At the GGA-PBEsol level, a neutral carbon interstitial in SrAgSi (space group P6₃/mmc) (24-atom cell) shows a D(E) averaged from about 0.4 eV below to about 0.4 eV above EF of 0.615 states/eV per atom.
According to GGA-PBEsol, a neutral Zr-on-Al antisite in Zr6Al2P (space group P31m) (54-atom cell) has a D(E) averaged from about 0.4 eV below to about 0.4 eV above EF of 0.934 states/eV per atom.
According to r2SCAN meta-GGA, tantalum on the niobium site (12-fold site) in Nb₂B₃ (space group C2/c) (1 in 20) has a D(E) averaged from about 0.4 eV below to about 0.4 eV above EF of 0.273 states/eV per atom.
According to HISS, hafnium on the lanthanum site in LaTa₂N₄ (space group Cmcm) (1 in 6) has a D(E) averaged from about 0.4 eV below to about 0.4 eV above EF of 0.130 states/eV per atom.